Computed values

According to GFN1-xTB (tight binding), a 2D slab of Pt<sub>4</sub>SeS<sub>7</sub> (strained +1% along both in-plane axes) has a conduction-band effective mass of 0.73 mₑ. According to rev-vdW-DF2, InPbTe in R-3m (at 3 GPa) has a cell volume per atom of 34.8 Å3/atom. At the WC level, rhombohedral HfZrCSe in R3m (-2.4% biaxial strain parallel to (0001)) shows a strain energy of 19.29 meV/atom and an average in-plane stress (tensile positive) of -8.013 GPa. According to GGA-PBE, rhombohedral KAuC<sub>2</sub>N<sub>2</sub> in R-3 has a calculated minimum direct band gap of 2.956 eV. According to PET-MAD-S 1.6+D3(BJ) (machine-learned potential), trigonal In<sub>4</sub>PAs<sub>2</sub>Sb in P3m1 (P3m1 ordering, 10% unlike pairs) has a ΔH<sub>f</sub> of -0.29 eV atom⁻¹. At the rev-vdW-DF2 level, monoclinic SnPSe<sub>3</sub> in C2/m (remark: doubtful: the gap is so narrow that the bands may be inverted) shows a conduction-band effective mass of 0.19 mₑ. According to GGA-PBEsol, orthorhombic Ta<sub>2</sub>AsP in Imm2 (-2% biaxial strain parallel to (001)) has a cell volume per atom of 16.0 Å3/atom. According to GGA-PBEsol, tetragonal CsKAgInCl<sub>6</sub> in P4/nmm has a cell volume per atom of 28.2 Å3/atom. According to GGA-PBEsol, tetragonal BaCaHfZrO<sub>6</sub> in I-4 (+1% biaxial strain parallel to (100)) has a cell volume per atom of 13.8 Å3/atom. According to PET-OMAD-S (machine-learned potential), tetragonal Ca<sub>2</sub>LaCP in P4mm has a cell volume per atom of 24.5 Å3/atom. At the PBE+D3 level, hexagonal Li<sub>3</sub>Bi in P6<sub>3</sub>/mmc (uniaxial strain ∥ [0001]: -2.4%) shows a conduction-band effective mass of 0.27 mₑ. According to GLLB-SC, AuCo4GaS8 in F-43m (at 4 GPa) has a calculated minimum direct band gap of 1.218 eV. According to PET-OMat-S (machine-learned potential), LaPd2As2 in P4/mmm has a frequency of the lowest Γ-point optical mode (negative values denote imaginary frequencies) of 74.40 cm^-1. According to HSE06@PBE, Ga4Al4P3As5 in Pm (+1.6% uniaxial strain along [010], other dimensions held) has a calculated band gap E<sub>g</sub> of 1.69 eV. According to r²SCAN, rhombohedral Hg<sub>4</sub>Sb in R-3m (remark: doubtful: it includes the strain energy of another functional's geometry) has a ΔH<sub>f</sub> of 0.15 eV atom⁻¹. At the r²SCAN level, hexagonal TaReS<sub>4</sub> in P-6m2 shows a magnetic moment of 0.07 μ_B/atom. According to GGA-PBEsol, monoclinic Si<sub>5</sub>C<sub>4</sub>Ge in Cm (+0.8% biaxial strain parallel to (001)) has an average DOS within approximately ±0.2 eV of the Fermi level of 0.102 states/eV per atom and an average in-plane stress (tensile positive) of 2.588 GPa. At the GGA-PBE level, Fe3Ni2 in C2/m (-0.75% uniaxial strain along [001]) shows a longest Fe bond length in the first coordination shell of 2.859 angstrom and a strain averaged over the two transverse directions of 0.140 %. According to GGA-PBE, cubic CaZrO<sub>3</sub> in Pm-3m (at a pressure of 4.5 GPa) has a calculated band gap E<sub>g</sub> of 3.41 eV. At the GGA-PBEsol level, rhombohedral GaAl<sub>4</sub>As<sub>5</sub> in R3m (uniaxial strain ∥ [0001]: -1.2%) shows a calculated minimum direct band gap of 1.142 eV. According to LDA, anti-K2NiF4-type Ca<sub>4</sub>P<sub>2</sub>O (+0.75% biaxial strain parallel to (110)) (remark: doubtful) has a low-frequency dielectric constant of 29.8. According to GGA-PBE, orthorhombic Co<sub>2</sub>Ti<sub>2</sub>NiCuAl<sub>6</sub> in Pmm2 has an average DOS within approximately ±0.4 eV of the Fermi level of 0.684 states/eV per atom. According to PBE0, GaAlNP in R3m (at 10 GPa) has a calculated minimum direct band gap of 0.937 eV. At the LDA level, YScIn2N4 in P1 shows a ΔH<sub>f</sub> of -1.12 eV atom⁻¹. At the PBE0@PBE level, Cd3SSeTe in Imm2 shows a calculated minimum direct band gap of 1.799 eV. At the GGA-PBE level, trigonal In<sub>3</sub>P<sub>2</sub>As in P3m1 shows a lattice parameter along the a axis of 4.266 angstrom, a c-axis lattice parameter of 10.46 angstrom, a ρ of 4.848 g/cm³ and a mean distance to the closest neighbouring atom of 2.596 angstrom. According to GGA-PBEsol, CuAu-type InGaAs<sub>2</sub> (at a pressure of 4.5 GPa) has a cell volume per atom of 23.8 Å3/atom. According to PET-OMAD-S (machine-learned potential), NaW2O6 in Fm-3m has a cell volume per atom of 12.6 Å3/atom. According to LDA, trigonal ScIn<sub>4</sub>GaN<sub>6</sub> in P3m1 (+1.5% biaxial strain parallel to (0001)) has a lattice parameter along the a axis of 3.505 angstrom, a c-axis lattice parameter of 16.29 angstrom, a ρ of 6.305 g/cm³, a mean distance to the closest neighbouring atom of 2.080 angstrom, a shortest In–X distance (X in the first shell) of 2.132 angstrom and a longest In bond length in the first coordination shell of 2.177 angstrom. At the LDA level, Al3PAs2 in Imm2 shows a m<sub>h</sub>* (harmonic average over directions) of 0.274 mₑ, a G<sub>Hill</sub> of 44.95 GPa, a VRH-averaged elastic modulus E of 113.3 GPa, a Poisson's ratio ν<sub>H</sub> in the Hill approximation of 0.261 and a Vickers hardness H<sub>V</sub> from an empirical formula of 6.787 GPa. According to GGA-PBEsol, CrSi2 in Fm-3m (remark: doubtful: it includes the strain energy of another functional's geometry) has a ΔH<sub>f</sub> of 0.10 eV atom⁻¹. In the lab, CrSi2 (P6222) shows a formation enthalpy of -23.1 kcal/mol (298 K). According to GGA-PBEsol, monoclinic Ge<sub>4</sub>SSe<sub>2</sub>Te in Pm (uniaxial strain ∥ [001]: +4.5%) (remark: doubtful) has a m<sub>h</sub>* (harmonic average over directions) of 0.782 mₑ.